DFT results

1. GeSi4 (I41/amd), (001) surface, 6.8 Å film, hydrogen-capped: HSE centre-to-centre vertical distance between the film's highest and lowest atoms other than hydrogen 5.444 Å, shortest distance between non-H atoms 2.345 Å
2. Ba3Mn3Zn3Se8S (No. 12), dopants close together: DFT-LDA (remark: not the ground state; doubtful: it includes the strain energy of another functional's geometry) energy change ΔE on forming the pair from isolated defects -0.005 eV
3. AgCd2InS4 (No. 121), Ti_{In} defect, substituted fraction x = 1/5: MACE-MPA-0 (machine-learned potential) ΔE_sub -1.41 eV
4. NaAg2AsO4 (No. 121): OFR2 electron effective mass 0.28 mₑ
5. Mn4BeSn7 (No. 44), far configuration: MACE-MPA-0 (machine-learned potential) energy change ΔE on forming the pair from isolated defects -0.078 eV
6. TiCu3Al2 (No. 194), neutral Al_{Cu} defect (11-fold site), supercell size: 48 atoms, reference: pure elements: r²SCAN defect formation energy 0.35 eV
7. Cu8Li3Zn3 (C2/m): r²SCAN average distance between Zn and its 12 nearest neighbours 2.573 Å, average distance between Li and its 12 nearest neighbours 2.574 Å
8. V2W (P-3m1), (10-10) surface, 11.0 Å film: HSEsol electron work function 3.99 eV
9. Cd3Zn3S4Se2 (No. 5): HSE computed direct band gap 2.246 eV
10. Fe5Sn (C2/m), (100) surface, 14.3 Å film: HSE12s net magnetic moment μ 2.52 Bohr magnetons per atom
11. MgLa2Al (Fm-3m), (110) surface, 5.4 Å film: HSE12s (remark: doubtful: it includes the strain energy of another functional's geometry) E_surf 0.90 J m-2
12. Y8ZnTe4Se3 (No. 166), neutral Te_{i} defect, supercell size: 32 atoms, reference: pure elements: GGA-PBEsol (remark: doubtful) defect formation energy 0.75 eV
13. Au2ZnGa2 (P-3m1), (0001) surface, 15.8 Å film: GGA-PBEsol (remark: doubtful: the k-mesh, or the interpolation on it, may be too coarse) electron work function 4.53 eV
14. TaV2Ru (No. 216): GGA-PBEsol second-order elastic constant C44 73.82 GPa, Poisson's ratio (Hill) 0.330, polycrystalline longitudinal sound velocity 5.694 km/s, transverse sound velocity vt of the polycrystalline aggregate 2.869 km/s, elastic Debye temperature θD 396.2 K
15. Rb5CoTeO2 (P4/mmm), Ba substituting for Rb (10-fold site), 1 in 20: r²SCAN ΔE_sub -0.18 eV
16. MgZn2P2 (No. 164), (11-20) face, slab thickness = 3.9 Å: HISS computed direct band gap 2.469 eV
17. Co3Al (No. 225), (110) face, slab thickness = 4.0 Å: HISS (remark: doubtful) electron work function 4.33 eV
18. Co3Zn2Ge2 (R-3m), (0001) surface, 12.9 Å film: GGA-PBEsol electron work function 4.27 eV
19. HfTi3Mo4N4 (I4mm): MACE-MPA-0 (machine-learned potential) VRH shear modulus G 102.8 GPa, E_VRH 268.9 GPa, highest zone-center phonon frequency of the computed cell 569.2 cm⁻¹, energy relative to the composition-weighted average of HfMoN and TiMoN in their P4/nmm forms 9.716 meV/atom, Poisson's ratio (Hill) 0.308, polycrystalline longitudinal sound velocity 6.522 km/s
20. Cu2MoCl6 (R3): HSE06+D3(BJ) maximum spin magnetic moment on a single atom 1.593 μ_B
21. WReS4 (Cm): rev-vdW-DF2 DOS within ~0.2 eV of EF 0.449 states/eV per atom
22. Ba5Ga (No. 123), (110) face, slab thickness = 5.8 Å: PET-MAD-S 1.6 (machine-learned potential) E_surf 0.32 J m-2
23. Ba2Au3 (No. 166), (10-11) face, slab thickness = 12.2 Å: HSEsol computed E_gap 0.00 eV
24. MgLa2Rh3Ge4 (No. 115), K_{La} defect, substituted fraction x = 1/8: LAK (remark: doubtful: it includes the strain energy of another functional's geometry) ΔE_sub 2.86 eV
25. SrPdZnGe2 (No. 119), (100) face, slab thickness = 6.4 Å: HSE computed E_gap 0.00 eV
26. SrIrRhO6 (No. 149), neutral H_{i} defect, supercell size: 27 atoms, reference: pure elements: r2SCAN+rVV10 (remark: doubtful: it includes the strain energy of another functional's geometry) defect formation energy -1.30 eV
27. La3Al3Si (No. 44), (010) face, slab thickness = 6.6 Å: HSE12+SOC (remark: doubtful: it includes the strain energy of another functional's geometry) E_surf 1.20 J m-2
28. LiTbSe2 (No. 166): vdW-DF2 net magnetic moment μ 1.50 Bohr magnetons per atom
29. Co3Pt2Al (No. 123): GGA-PBEsol DOS within ~0.2 eV of EF 1.108 states/eV per atom, DOS spin polarization near EF -53.26 %, VRH shear modulus G 108.5 GPa, E_VRH 280.5 GPa, second-order elastic constant C11 393.7 GPa, second-order elastic constant C12 107.2 GPa
30. TiRh3 (Pm-3m), Cu substituting for Rh, 1 in 24: GGA-PBEsol DOS within ~0.4 eV of EF 0.865 states/eV per atom
31. Ni2Se3 (No. 167), (10-11) face, slab thickness = 10.0 Å: r2SCAN+rVV10 electron work function 5.42 eV
32. Y3Pd3Ag2 (No. 193), (10-11) face, slab thickness = 6.6 Å: PET-OMAD-S (machine-learned potential) E_surf 1.31 J m-2